compound, case, method, remark, result
clean α-Al2O3(0001) surface, "surface Al atom (bonded to 5 O; 1.6 Å below the adsorbate-free surface's top heavy atom; one of 2 alike) beside intact adsorbed WOCl4, θ = 0.73 nm⁻²", HSE06 ΔSCF on r²SCAN+rVV10 geometries, "its lab check passed, but had no case like this; partly dissociated, with a bond stretched by over 18%; its calibration, in a metal, may not carry over; at best metastable, as a reacted form is lower; a bond of the surface opens", "Al 2p3/2 BE (vs. E_vac of the adsorbate-free surface, one-point calibration to experiment) 78.62 eV"
clean Rh(111), "Al atom (in CH3Al; bonded to C, and to 3 Rh of the surface) of the adsorbed product of the step AlMe2* → AlMe* + Me* (earlier: AlMe3 monomer dissociates at its bond to Me), θ = 1.01 nm⁻²", RPBE ΔSCF on r²SCAN+rVV10 geometries, "its lab check passed, but had no case like this; its calibration, in a metal, may not carry over; the product may have lower forms", "binding energy of the Al 2p3/2 photoemission line (zero at the Fermi level, calibrated using one measured line) 72.23 eV"
"TiN(111), with a full layer of NH in the places of the next N", "Al atom (in C2H6Al; bonded to 2 C, and to 2 N of the surface) of the adsorbed product of the step N-H* + AlMe3 → N-AlMe2* + CH4, coverage 1.08 per nm²", RPBE ΔSCF on r²SCAN+rVV10 geometries, "its lab check passed, but had no case like this; an idealized termination; its calibration, in a metal, may not carry over; the product may have lower forms", "binding energy of the Al 2p3/2 photoemission line (zero at the Fermi level, calibrated using one measured line) 73.02 eV"
"hydroxylated anatase TiO2(001), with 4.7 terminal OH per nm²", "Al atom (bonded to 2 C and Cl, and to O of the surface) of intact adsorbed AlMe2Cl, coverage 0.78 per nm²", r²SCAN ΔSCF on r²SCAN+rVV10 geometries, "its lab check passed, but had no case like this; the real surface's full reconstruction is left out; its calibration, in a metal, may not carry over; at best metastable, as a reacted form is lower", "Al 2p3/2 BE (vs. E_vac of the adsorbate-free surface, one-point calibration to experiment) 78.34 eV"
pristine p(2×2)-reconstructed Ge(100) with buckled dimers, "Al atom (bonded to 3 C, and to 2 Ge of the surface) of intact adsorbed AlMe3, θ = 0.78 nm⁻²", HSE06 ΔSCF on r²SCAN+rVV10 geometries, "its lab check passed, but had no case like this; its calibration, in a metal, may not carry over; at best metastable, as a reacted form is lower", "Al 2p3/2 BE (vs. E_vac of the adsorbate-free surface, one-point calibration to experiment) 78.36 eV"
"hydroxylated hexagonal La2O3(0001), with 10.0 OH per nm²", "Al atom (in C2H5Al; bonded to C, and to 3 O of the surface) of the adsorbed product of the step O-H* + O-AlEt2* → (O)2AlEt* + C2H6 (earlier: AlEt3 monomer binds at O-H and loses Et as C2H6), coverage 0.83 per nm²", r²SCAN ΔSCF on r²SCAN+rVV10 geometries, "its lab check passed, but had no case like this; one of several forms of this termination; the surface is metastable, as it has a lower form; its calibration, in a metal, may not carry over; the product may have lower forms; a little less sure, as it converged slowly", "Al 2p3/2 BE (vs. E_vac of the adsorbate-free surface, one-point calibration to experiment) 76.12 eV"
bare Al(111), "surface Al atom (bonded to 9 Al, and to W of the adsorbate; 0.1 Å below the adsorbate-free surface's top heavy atom) beside intact adsorbed WCl5, coverage 0.91 per nm²", PBEsol ΔSCF on r²SCAN+rVV10 geometries, "its lab check passed, but had no case like this; may be in another magnetic state", "binding energy of the Al 2p3/2 photoemission line (zero at the Fermi level, calibrated using one measured line) 72.22 eV; binding energy offset of the aluminum 2p3/2 photoemission peak from the substrate's own peak -0.42 eV"
clean Mo(110), "Al atom (in CH3Al; bonded to C, and to 4 Mo of the surface) of reacted AlMeCl2 (split into CH3Al (on Mo) and 2 × Cl (on Mo)), θ = 0.89 nm⁻²", RPBE ΔSCF on r²SCAN+rVV10 geometries, "its lab check passed, but had no case like this; its calibration, in a metal, may not carry over; other products may be lower", "binding energy of the Al 2p3/2 photoemission line (zero at the Fermi level, calibrated using one measured line) 72.04 eV"